Simulation summary

| Formula | Symmetry | Functional | Remark | Result |
|---|---|---|---|---|
| trigonal SrMg₅Sb₄ | P3̄m1, No. 164 | r²SCAN+rVV10 | - | phononic thermal conductivity κph parallel to the crystallographic a axis at room temperature from the BTE at the r2SCAN level 1.48 W/(m·K); BTE-calculated b-direction phonon thermal conductivity κph at room temperature in r2SCAN 1.48 W/(m·K); c-axis lattice thermal conductivity at room temperature from the Boltzmann transport equation with r2SCAN 1.63 W/(m·K); Λ50 at room temperature (phonon BTE, r2SCAN) 9.7 nm; mean κ_lat at room temperature with no phonon–isotope scattering (r2SCAN phonon BTE) 1.55 W/(m·K); four-phonon scattering fraction for heat-carrying modes at room temperature from the Boltzmann transport equation with r2SCAN 14.0 % |
| monoclinic Ba₆In₂O | P2₁/c, No. 14 | DFT-r2SCAN | without scattering by electrons or spins; metallic, and in good metals electrons carry most of the heat; the lattice part leaves out scattering by electrons, so may be too high | phononic thermal conductivity κph parallel to the crystallographic a axis at room temperature from the BTE at the r2SCAN level 0.37 W/(m·K); BTE-calculated b-direction phonon thermal conductivity κph at room temperature in r2SCAN 0.34 W/(m·K); c-axis lattice thermal conductivity at room temperature from the Boltzmann transport equation with r2SCAN 0.34 W/(m·K); mean κ_lat at room temperature with no phonon–isotope scattering (r2SCAN phonon BTE) 0.35 W/(m·K); largest principal value of the r2SCAN BTE lattice thermal conductivity tensor at room temperature 0.37 W/(m·K) |